Simulation summary

| Formula | Symmetry | Case | Theory | Atomic volume [Å^3/atom] |
|---|---|---|---|---|
| Hg3ZnSe4 | Amm2, #38 | +1.5% biaxial strain in the (100) plane | SOGGA | 27 |
| Mg3Sn3Se2Te4 | C2/m, #12 | - | GGA-PBEsol | 27 |
| NbMo5 | Cmmm | - | AM05 | 16 |
| N | Immm | at 3 GPa | PET-OMAD-S+D3(BJ) (machine-learned potential) | 15 |